When pyrite-type PtP2 (Pa-3) is calculated with SevenNet-l3i5 (machine-learned potential), the E_f is -0.71 eV atom⁻¹.
We ran GGA-PBEsol on Ag2Sb2S3Te3 (Cm) and found that its E_f is 0.06 eV atom⁻¹.
When AgCuCl2 (P3m1) is calculated with r²SCAN, the E_f is -0.56 eV atom⁻¹.
When InGa3Se4 (P3m1) is calculated with DFT-LDA, the E_f is -0.53 eV atom⁻¹.
We ran DFT-LDA on HfZrN2 (P-6m2) and found that its E_f is -2.16 eV atom⁻¹.
We ran PET-MAD-S 1.6+D3(BJ) (machine-learned potential) on In2PAs (P3m1) (P3m1 order with 33% unlike pairs) and found that its E_f is -0.36 eV atom⁻¹.
When CaPb2Zr3O9 (Amm2) is calculated with MACE-MPA-0 (machine-learned potential), the E_f is -2.82 eV atom⁻¹.
We ran rev-vdW-DF2 on Au7Pd3Sn2Bi3 (P3m1) (remark: doubtful: it includes the strain energy of another functional's geometry) and found that its E_f is -0.06 eV atom⁻¹.
We ran r²SCAN on Hf3ZrO8 (P1) and found that its E_f is -3.88 eV atom⁻¹.
We ran GGA-PBEsol on Ce2HfO6 (P-3m1) and found that its E_f is -3.54 eV atom⁻¹.
When Hf3Mo2CrN6 (P3m1) is calculated with SevenNet-0 (machine-learned potential) (remark: not the ground state), the E_f is -0.95 eV atom⁻¹.
When Zn3SSe2 (I-4m2) is calculated with revPBE+D3(BJ), the E_f is -0.60 eV atom⁻¹.
We ran GGA-PBEsol on TiWO5 (Pmn2_1) and found that its E_f is -2.52 eV atom⁻¹.
When K2SnBr6 (phase not stated) is measured, the formation enthalpy is -1218 kJ/mol (298 K). We ran GGA-PBE on vacancy-ordered double perovskite K2SnBr6 (Fm-3m) and found that its E_f is -1.32 eV atom⁻¹.
In experiments on SnO2 (P42/mnm), the formation enthalpy is -577.6 kJ/mol (298 K). When SnO2 (C2/c) is calculated with MACE-MPA-0 (machine-learned potential), the E_f is -1.56 eV atom⁻¹.
We ran WC on Cd4SnSe5 (I4/mmm) (remark: doubtful: it includes the strain energy of another functional's geometry) and found that its E_f is -0.48 eV atom⁻¹.
When Ga4Al3Sb7 (R3m) is calculated with r²SCAN, the E_f is -0.24 eV atom⁻¹.
We ran PBE+U on CaCr2SnO6 (C2) and found that its E_f is -2.42 eV atom⁻¹.
When ZnSiAs2 (I-42d) is measured, the formation enthalpy is -0.241 eV/atom. When ZnSiAs2 (R3m) is calculated with GGA-PBE, the E_f is -0.10 eV atom⁻¹.
When Mo2TiSe6 (P-3m1) is calculated with r²SCAN (remark: doubtful: it includes the strain energy of another functional's geometry), the E_f is -0.74 eV atom⁻¹.
When HfSiCN (R3m) is calculated with PET-OMat-S (machine-learned potential), the E_f is -0.40 eV atom⁻¹.
When WMoN2 (Pmma) is calculated with PET-OMat-S (machine-learned potential), the E_f is -0.38 eV atom⁻¹.
When KNaBr2 (P-3m1) is calculated with GGA-PBEsol, the E_f is -1.74 eV atom⁻¹.
When SrFeF4 (Cmc21) is calculated with PBE+U, the E_f is -3.38 eV atom⁻¹.